First-principles data

Q: What does RPBE ΔSCF on r2SCAN+rVV10 geometries give for a surface Ir atom (bonded to 9 Ir, and to N of the adsorbate; 0.2 Å above the adsorbate-free surface's top heavy atom; one of 2 alike) beside intact adsorbed Zr(NMe2)4 on adsorbate-free Ir (111) facet (coverage 0.98 per nm²) (remark: its lab check passed, but had no case like this)?
A: The BE(Ir 4f7/2) relative to the Fermi edge with single-line experimental calibration is 60.68 eV and the binding energy offset of the iridium 4f7/2 photoemission peak from the substrate's own peak is -0.12 eV.

Task: estimate the HSE06 ΔSCF on r2SCAN+rVV10 geometries result for an Ir atom (in C10H14IrO4; bonded to 4 O, and to Si of the surface) of the adsorbed product of the step Si-H* + Ir(acac)3 → Si-Ir(acac)2* + Hacac on Si(100)-(2×1) with two H atoms per dimer, one at each end (coverage 0.85 per nm²) (remark: its lab check passed, but had no case like this; its calibration, in a metal, may not carry over; the product may have lower forms; less sure for a transition metal in a compound).
Answer: Ir 4f7/2 binding energy (referenced to the vacuum level of the adsorbate-free surface, calibrated to one measured line) 66.07 eV